Simulation summary

[rVV10] C6N6O3 [P21, no. 4], ε_biax = +2.25% in the (001) plane (remark: doubtful: the cell isn't fully relaxed): harmonic mean of the directional hole effective masses = 3.740 m_0, total energy per atom referenced to zero strain = 0.512 meV atom⁻¹, mean in-plane stress σ∥ (positive = tensile) = 0.263 GPa
[revTPSS] Sc2MgGeO5 [P3m1, no. 156] (remark: doubtful: it includes the strain energy of another functional's geometry): formation enthalpy = -2.61 eV/atom